First-principles data

## tetragonal AuBaCuGe$_2$ (No. 119)
DFT (LDA) results
D(E) averaged from about 0.2 eV below to about 0.2 eV above E$_F$: 0.384 states/eV per atom

## HfSi2 (Cmcm), on the lattice of NbSi2
DFT-PBEsol results
D(E) averaged from about 0.2 eV below to about 0.2 eV above E$_F$: 0.186 states/eV per atom

## trigonal Cu$_2$O$_2$PbS$_2$Sr (No. 156)
rVV10 results
D(E) averaged from about 0.2 eV below to about 0.2 eV above E$_F$: 0.829 states/eV per atom

## SnPbGe3Si3 (Pm), +1% biaxial strain in the (001) plane
DFT-PBEsol results
D(E) averaged from about 0.2 eV below to about 0.2 eV above E$_F$: 0.070 states/eV per atom
energy relative to the unstrained structure: 1.927 meV/atom
average in-plane stress (tensile positive): 1.245 GPa

## MnFe2Ni (R-3m)
DFT-HSE06 results
D(E) averaged from about 0.2 eV below to about 0.2 eV above E$_F$: 0.374 states/eV per atom
spin polarization near the Fermi level: -39.80 %
maximum local spin moment: 3.933 μ_B

## orthorhombic AgScZr$_2$ (No. 25), on the lattice of MgScZr2
SCAN results
D(E) averaged from about 0.2 eV below to about 0.2 eV above E$_F$: 1.303 states/eV per atom
average v$_F$: 2.178 10⁵ m/s

## orthorhombic PbV$_3$ (No. 63), on the lattice of Ti3Pb
DFT (LDA) results
D(E) averaged from about 0.2 eV below to about 0.2 eV above E$_F$: 1.248 states/eV per atom

## tetragonal AsBaPRh$_2$ (No. 107)
DFT-HSE06 results
D(E) averaged from about 0.2 eV below to about 0.2 eV above E$_F$: 0.430 states/eV per atom

## tetragonal Ca$_4$GaSb (No. 123)
v2-sregTM results
D(E) averaged from about 0.2 eV below to about 0.2 eV above E$_F$: 0.377 states/eV per atom

## tetragonal GeMoTi (No. 129)
DFT (LDA) results
D(E) averaged from about 0.2 eV below to about 0.2 eV above E$_F$: 0.896 states/eV per atom

## SrCaCd2 (Fm-3m), on the lattice of SrCaAg2
DFT (LDA) results
D(E) averaged from about 0.2 eV below to about 0.2 eV above E$_F$: 0.627 states/eV per atom
average v$_F$: 5.452 10⁵ m/s

## tetragonal Ag$_2$CaSn (No. 123)
DFT (LDA) results
D(E) averaged from about 0.2 eV below to about 0.2 eV above E$_F$: 0.414 states/eV per atom

## orthorhombic AsNbPTa (No. 44)
DFT (LDA) results
D(E) averaged from about 0.2 eV below to about 0.2 eV above E$_F$: 0.144 states/eV per atom

## cubic Cu$_3$Ga (No. 221)
DFT-r2SCAN results
D(E) averaged from about 0.2 eV below to about 0.2 eV above E$_F$: 0.277 states/eV per atom
average v$_F$: 11.39 10⁵ m/s

## hexagonal AgCd$_3$La$_2$ (No. 187), on the lattice of La2AgIn3
PBEsol+SOC results
D(E) averaged from about 0.2 eV below to about 0.2 eV above E$_F$: 1.058 states/eV per atom

## tetragonal CuInPt$_2$ (No. 139)
optB86b-vdW results
D(E) averaged from about 0.2 eV below to about 0.2 eV above E$_F$: 0.281 states/eV per atom
average v$_F$: 9.533 10⁵ m/s